[r2SCAN] Ga7AlAs8 (space group F-43m), Cl interstitial (Cl_i), an ordered alloy: chlorine Bader net charge at a total defect charge of +1 = -0.74 e, chlorine Bader net charge at a total defect charge of -1 = -0.87 e